DFT results

GGA-PBE run on CsRbSnBr2I4 in Cm finished: average distance between Cs and its 12 nearest neighbours = 4.178 Å, average distance between Rb and its 12 nearest neighbours = 4.177 Å